Computed values

According to r2SCAN with HSE06 band edges, a vacancy on the Zn sublattice (VZn) in ZnPtF6 in R-3 (remark: further charges may be stable) has an ε(-1/-2) − Ev of 2.32 eV and an Ec − ε(-1/-2) of 2.04 eV.
At the HSE level, N incorporated on the O sublattice (NO) in LaGaOS2 in Pbcm (remark: further charges may be stable) shows an ε(0/-1) − Ev of 0.37 eV and an Ec − ε(0/-1) of 2.67 eV.
At the HSE level, N incorporated on the Te sublattice (NTe) in Cu2CdSnTe4 in I-42m shows an ε(0/-1) − Ev of 0.04 eV and an Ec − ε(0/-1) of 0.67 eV.
At the HSE level, As incorporated on the Si sublattice (AsSi) in BaRh2Si9 in C2/c (4e (0, 0.75, 0.25)) (remark: further charges may be stable) shows an ε(+1/0) − Ev of 0.34 eV and an Ec − ε(+1/0) of 0.00 eV.